Simulation summary

crystal & symmetry & case & method & result \\
\hline
Ti3V2CN4 & R-3m & +2.4% uniaxial strain along [11-20] & GFN1-xTB (tight binding) & energy relative to the unstrained structure 4.545 meV atom⁻¹; σ_uniaxial (tensile > 0) 6.659 GPa \\
HfZrN2 & P-6m2 & -0.5% uniaxial strain along [1-100] & PET-OMAD-S (machine-learned potential) & volume per atom 11.5 Å^3/atom \\